| compound | space group | method | result |
|---|---|---|---|
| Cu5La2Zn | Cmcm, orthorhombic | r²SCAN | shortest Cu–Cu distance 2.43 Å; first-neighbor distance r(Cu–Zn) 2.51 Å; first-neighbor distance r(La–Cu) 2.93 Å |
| Br2CuFK | P21/m, monoclinic | r²SCAN+U+rVV10 | first-neighbor distance r(Cu–F) 1.85 Å; first-neighbor distance r(Cu–Br) 2.37 Å; first-neighbor distance r(K–F) 2.54 Å |
| Ge2La5Ru | Pbam, orthorhombic | r²SCAN | first-neighbor distance r(La–Ru) 2.70 Å; first-neighbor distance r(La–Ge) 3.18 Å |
| ordered Ba0.5Sr0.5CdOS | P3m1, trigonal | r²SCAN | first-neighbor distance r(Cd–O) 2.12 Å; first-neighbor distance r(Sr–O) 2.47 Å; first-neighbor distance r(Ba–O) 2.53 Å; first-neighbor distance r(Cd–S) 2.58 Å |
| NbZn3Zr4 | P4/mmm, tetragonal | r²SCAN | first-neighbor distance r(Zr–Zn) 2.90 Å; first-neighbor distance r(Zr–Nb) 2.93 Å |
| Y3Pd | Cmcm | r²SCAN | first-neighbor distance r(Y–Pd) 2.88 Å |
| S2Se3 | Cc, monoclinic | r²SCAN+rVV10 | first-neighbor distance r(Se–S) 2.13 Å |
| BaPRhSr | Amm2, orthorhombic | r²SCAN+rVV10 | first-neighbor distance r(Rh–P) 2.42 Å; first-neighbor distance r(Sr–P) 2.98 Å; first-neighbor distance r(Ba–Rh) 2.99 Å |
| C18H14Cl4CuN4O10 | P-1, triclinic | r²SCAN+rVV10 | first-neighbor distance r(Cu–O) 1.93 Å |
| Co3Cs2F12Rh | C2/m, monoclinic | r²SCAN+U | first-neighbor distance r(Co–F) 1.95 Å; first-neighbor distance r(Rh–F) 1.97 Å; first-neighbor distance r(Cs–F) 3.13 Å |
| Au2Mg4Pd3 | C2/m, monoclinic | r²SCAN | first-neighbor distance r(Mg–Pd) 2.67 Å; first-neighbor distance r(Mg–Au) 2.76 Å |
| C13H19NO4 | P21, monoclinic | r²SCAN+rVV10 | first-neighbor distance r(H–O) 0.97 Å; first-neighbor distance r(C–H) 1.08 Å; shortest C–C distance 1.39 Å; first-neighbor distance r(C–N) 1.45 Å |
| MgS4Sc2 | Pnma, orthorhombic | r²SCAN | first-neighbor distance r(Mg–S) 2.37 Å; first-neighbor distance r(Sc–S) 2.52 Å |
| Ni8Te | I4/mmm, tetragonal | r²SCAN | shortest Ni–Ni distance 2.41 Å; first-neighbor distance r(Ni–Te) 2.58 Å |
| AtFrO8S2 | C2/m, monoclinic | r²SCAN | first-neighbor distance r(S–O) 1.44 Å; first-neighbor distance r(At–O) 2.21 Å; first-neighbor distance r(Fr–O) 3.32 Å |
| Fe6Ga6Y | Immm, orthorhombic | r²SCAN | shortest Fe–Fe distance 2.49 Å; first-neighbor distance r(Fe–Ga) 2.53 Å; first-neighbor distance r(Y–Ga) 2.85 Å |